Simulation summary

With HSE06@PBE, we obtain for a two-dimensional (2D) nanosheet of Sb4SSe2Te3 a calculated minimum vertical band gap of 1.302 eV.

With HSE06@PBE, we obtain for Mg4AlNbO8 (space group I-4) (shear strain of +1.12% between the [001] and [100] directions) a calculated minimum vertical band gap of 5.163 eV.